Calculated properties

Within r2SCAN+rVV10, the (10-10)-plane 180° domain wall of wz-CdSe (zigzag 180° wall with IDB* atomic structure, -3% biaxial strain ⊥ P_s) (remark: not checked against measurements; the cell's two walls may interact; the functionals may have ended in unlike forms of the wall) is found to have a domain wall formation energy (DWE) of 132.8 mJ/m².
Within PBEsol on HSE06 geometries, a Zn substitutional on Si in 4H-SiC (P63mc, #186) (4H polytype, charge -1, spin 1/2, on the hexagonal site of Si, about Cs symmetry, nucleus: C with 4 Si at 1.88 to 1.90 Å, 6.32 Å from the atom with the most spin, mean of 2 alike) (remark: a mean over unlike nuclei or directions) is found to have an isotropic ¹³C hyperfine coupling constant of 3.63 MHz, a ¹³C anisotropic hyperfine parameter b (A∥ = a + 2b) of 3.17 MHz and a spin-up minus spin-down electron count in the atom's Voronoi cell of 0.028 electrons.
Within PBEsol, an isolated Co adatom on Cu(111) with 25% Au in the top layer (remark: the same calculation in r2SCAN+rVV10 missed its lab check on metal adatoms; the added element's arrangement is assumed) is found to have an adsorption energy relative to the free atom (negative = bound) of -3.292 eV.
one adsorbed Zn atom on an Mo(211) substrate was studied in transition-state theory on PBEsol with r2SCAN+rVV10's prefactor (remark: the same calculation in r2SCAN+rVV10 missed its lab check on barriers), where its single-path hopping rate in the second most favorable direction at 25 °C equals 3.2e-06 s⁻¹, its single-path hopping rate in the second most favorable direction at 100 °C equals 0.015 s⁻¹, its single-path hopping rate in the second most favorable direction at 250 °C equals 220 s⁻¹ and its single-path hopping rate in the second most favorable direction at 400 °C equals 45000 s⁻¹.